Crystal  Case  Functional  Remark  Result
gaseous AlCl3(AsH3)  name: (arsine)trichloroaluminium  binary-encounter-Bethe (BEB) theory on Hartree-Fock orbitals with an ωB97M-V threshold  not checked against measurements  peak value of the total electron ionisation cross-section Q_ion 16.4 Å²; electron ionization (EI) cross-section peak energy 66 eV
gaseous Ru(PF3)3  name: tris(trifluorophosphine)ruthenium  binary-encounter-Bethe (BEB) theory on Hartree-Fock orbitals with an ωB97M-V threshold  not checked against measurements; Hartree-Fock's electronic state may differ from DFT's; a ground state's spin is unsure  peak value of the total electron ionisation cross-section Q_ion 19.7 Å²; electron ionization (EI) cross-section peak energy 108 eV
gaseous MoCl5(OH)  name: pentachloro(hydroxo)molybdenum  binary-encounter-Bethe (BEB) theory on Hartree-Fock orbitals with an ωB97M-V threshold  not checked against measurements; Hartree-Fock's electronic state may differ from DFT's  peak value of the total electron ionisation cross-section Q_ion 20.1 Å²; electron ionization (EI) cross-section peak energy 76 eV
gaseous Se(CF3)Cl  name: chloro(trifluoromethyl)selenium  binary-encounter-Bethe (BEB) theory on Hartree-Fock orbitals with an ωB97M-V threshold  not checked against measurements  peak value of the total electron ionisation cross-section Q_ion 10.3 Å²; electron ionization (EI) cross-section peak energy 88 eV
gaseous Hf(MeCp)Me  name: methyl(methylcyclopentadienyl)hafnium  binary-encounter-Bethe (BEB) theory on Hartree-Fock orbitals with an ωB97M-V threshold  not checked against measurements; Hartree-Fock's electronic state may differ from DFT's; spin-contaminated  peak value of the total electron ionisation cross-section Q_ion 22.3 Å²; electron ionization (EI) cross-section peak energy 67 eV
gaseous TeEt2  name: diethyltellurium  binary-encounter-Bethe (BEB) theory on Hartree-Fock orbitals with an ωB97M-V threshold  not checked against measurements  peak value of the total electron ionisation cross-section Q_ion 16.6 Å²; electron ionization (EI) cross-section peak energy 65 eV
gaseous SnMe2(NH2)  name: amidodimethyltin  binary-encounter-Bethe (BEB) theory on Hartree-Fock orbitals with an ωB97M-V threshold  not checked against measurements  peak value of the total electron ionisation cross-section Q_ion 12.8 Å²; electron ionization (EI) cross-section peak energy 67 eV
gaseous In(NCO)2  name: bis(isocyanato)indium  binary-encounter-Bethe (BEB) theory on Hartree-Fock orbitals with an ωB97M-V threshold  not checked against measurements  peak value of the total electron ionisation cross-section Q_ion 11.5 Å²; electron ionization (EI) cross-section peak energy 93 eV
gaseous SiF2Cl2  name: dichlorodifluorosilane  binary-encounter-Bethe (BEB) theory on Hartree-Fock orbitals with an ωB97M-V threshold  -  peak value of the total electron ionisation cross-section Q_ion 9.35 Å²
gaseous TaCl4(NEtMe)  name: tetrachloro(ethylmethylamido)tantalum  binary-encounter-Bethe (BEB) theory on Hartree-Fock orbitals with an ωB97M-V threshold  not checked against measurements; Hartree-Fock's electronic state may differ from DFT's  peak value of the total electron ionisation cross-section Q_ion 25.2 Å²; electron ionization (EI) cross-section peak energy 74 eV
gaseous MoO2Br  name: bromodioxomolybdenum  binary-encounter-Bethe (BEB) theory on Hartree-Fock orbitals with an ωB97M-V threshold  not checked against measurements; Hartree-Fock's electronic state may differ from DFT's  peak value of the total electron ionisation cross-section Q_ion 9.85 Å²; electron ionization (EI) cross-section peak energy 81 eV
gaseous La(OMe)2  name: dimethoxolanthanum  binary-encounter-Bethe (BEB) theory on Hartree-Fock orbitals with an ωB97M-V threshold  not checked against measurements; Hartree-Fock's electronic state may differ from DFT's  peak value of the total electron ionisation cross-section Q_ion 15.0 Å²; electron ionization (EI) cross-section peak energy 70 eV
gaseous RuF3(OH)  name: trifluoro(hydroxo)ruthenium  binary-encounter-Bethe (BEB) theory on Hartree-Fock orbitals with an ωB97M-V threshold  not checked against measurements; its ionization threshold is unsure; Hartree-Fock's electronic state may differ from DFT's; a ground state's spin is unsure  peak value of the total electron ionisation cross-section Q_ion 8.02 Å²; electron ionization (EI) cross-section peak energy 117 eV
gaseous RuCpMe(CO)  name: carbonyl(cyclopentadienyl)(methyl)ruthenium  binary-encounter-Bethe (BEB) theory on Hartree-Fock orbitals with an ωB97M-V threshold  not checked against measurements; Hartree-Fock's electronic state may differ from DFT's  peak value of the total electron ionisation cross-section Q_ion 21.5 Å²; electron ionization (EI) cross-section peak energy 78 eV
gaseous P(NMe2)  name: (dimethylamido)phosphorus  binary-encounter-Bethe (BEB) theory on Hartree-Fock orbitals with an ωB97M-V threshold  not checked against measurements  peak value of the total electron ionisation cross-section Q_ion 11.8 Å²; electron ionization (EI) cross-section peak energy 67 eV
gaseous CH2SiMe3  name: trimethylsilylmethyl radical  binary-encounter-Bethe (BEB) theory on Hartree-Fock orbitals with an ωB97M-V threshold  -  peak value of the total electron ionisation cross-section Q_ion 14.6 Å²
gaseous SH(OMe)  name: hydrido(methoxo)sulfur  binary-encounter-Bethe (BEB) theory on Hartree-Fock orbitals with an ωB97M-V threshold  not checked against measurements  peak value of the total electron ionisation cross-section Q_ion 7.96 Å²; electron ionization (EI) cross-section peak energy 76 eV
gaseous OsH2  name: osmium dihydride  binary-encounter-Bethe (BEB) theory on Hartree-Fock orbitals with an ωB97M-V threshold  not checked against measurements; Hartree-Fock's electronic state may differ from DFT's  peak value of the total electron ionisation cross-section Q_ion 7.59 Å²; electron ionization (EI) cross-section peak energy 65 eV
gaseous TaF4(NCO)  name: tetrafluoro(isocyanato)tantalum  binary-encounter-Bethe (BEB) theory on Hartree-Fock orbitals with an ωB97M-V threshold  not checked against measurements; Hartree-Fock's electronic state may differ from DFT's  peak value of the total electron ionisation cross-section Q_ion 10.4 Å²; electron ionization (EI) cross-section peak energy 116 eV
gaseous BF3  name: boron trifluoride  binary-encounter-Bethe (BEB) theory on Hartree-Fock orbitals with an ωB97M-V threshold  not checked against measurements; its ionization threshold is unsure  peak value of the total electron ionisation cross-section Q_ion 4.17 Å²; electron ionization (EI) cross-section peak energy 126 eV
gaseous Ti(OH)3  name: trihydroxotitanium  binary-encounter-Bethe (BEB) theory on Hartree-Fock orbitals with an ωB97M-V threshold  not checked against measurements; Hartree-Fock's electronic state may differ from DFT's  peak value of the total electron ionisation cross-section Q_ion 8.73 Å²; electron ionization (EI) cross-section peak energy 95 eV
gaseous Ti(iPr)Cl3  name: trichloro(isopropyl)titanium  binary-encounter-Bethe (BEB) theory on Hartree-Fock orbitals with an ωB97M-V threshold  not checked against measurements; Hartree-Fock's electronic state may differ from DFT's  peak value of the total electron ionisation cross-section Q_ion 19.6 Å²; electron ionization (EI) cross-section peak energy 74 eV
gaseous SeO2F2  name: difluorodioxoselenium  binary-encounter-Bethe (BEB) theory on Hartree-Fock orbitals with an ωB97M-V threshold  not checked against measurements  peak value of the total electron ionisation cross-section Q_ion 6.67 Å²; electron ionization (EI) cross-section peak energy 112 eV
gaseous ScCl2  name: scandium dichloride  binary-encounter-Bethe (BEB) theory on Hartree-Fock orbitals with an ωB97M-V threshold  not checked against measurements; Hartree-Fock's electronic state may differ from DFT's  peak value of the total electron ionisation cross-section Q_ion 10.3 Å²; electron ionization (EI) cross-section peak energy 67 eV